Simulation summary

compound & system & functional & remark & binding energy E$_{b}$ of the indium 3d5/2 level with respect to the vacuum level of the surface without adsorbates (calibrated to one measured line) [eV] \\
\hline
amorphous InGaZnO$_{4}$ with 6.9 OH groups/nm² & surface In atom (bonded to 4 O, and to Cl of the adsorbate; 1.3 Å below the adsorbate-free surface's top heavy atom) beside intact adsorbed TiCl4, adsorbed at an areal density of 0.86/nm² & r²SCAN ΔSCF on r²SCAN+rVV10 geometries & its lab check passed, but had no case like this; one small patch, and a learned potential made the glass; the surface is metastable, as it has a lower form; its calibration, in a metal, may not carry over; a bond of the surface opens & 449.70 \\